Calculated properties

1. InPd2Sm (Fm-3m, No. 225): DFT (PBE) shear modulus 19.5 GPa, Young's modulus 55 GPa
2. CoRe2N (P-6m2, No. 187): r2SCAN meta-GGA shear modulus 145 GPa, Young's modulus 382 GPa
3. Mo2OsB2 (P4/mbm): DFT (PBE) shear modulus 127 GPa, Young's modulus 338 GPa
4. Rb3IrBr6 (P21/c): r2SCAN+rVV10 shear modulus 6 GPa, Young's modulus 16 GPa
5. P2-NaCoO2 (P63/mmc): r2SCAN+U shear modulus 97.3 GPa, Young's modulus 242 GPa
6. AlZn3Pt2 (Cmmm, No. 65): r2SCAN meta-GGA shear modulus 48 GPa, Young's modulus 128 GPa
7. Zn4NiY (P-6m2, No. 187): r2SCAN meta-GGA shear modulus 53.6 GPa, Young's modulus 137 GPa
8. Mo3VH4 (P63/mmc, No. 194), no spin: r2SCAN meta-GGA shear modulus 88 GPa, Young's modulus 236 GPa
9. CuIrNdGe2 (P4/nmm, No. 129): DFT (PBE) shear modulus 40.3 GPa, Young's modulus 108 GPa
10. Ni3FeB2 (Fmm2, No. 42): r2SCAN meta-GGA shear modulus 107 GPa, Young's modulus 282 GPa
11. Pt17Gd2 (P-6m2, No. 187): DFT (PBE) shear modulus 70 GPa, Young's modulus 187 GPa
12. ThB2C (R-3m, No. 166): r2SCAN meta-GGA shear modulus 129 GPa, Young's modulus 314 GPa
13. Mo2AuS4Br (Pmc21, No. 26): r2SCAN+rVV10 shear modulus 20 GPa, Young's modulus 51 GPa
14. Na2ThF6 (P-3): r2SCAN meta-GGA shear modulus 19.2 GPa, Young's modulus 51 GPa
15. GaEuSi (P63/mmc, No. 194): r2SCAN meta-GGA shear modulus 52.6 GPa, Young's modulus 124 GPa
16. Li7H3O2 (I4/mmm, No. 139): r2SCAN meta-GGA shear modulus 29 GPa, Young's modulus 71 GPa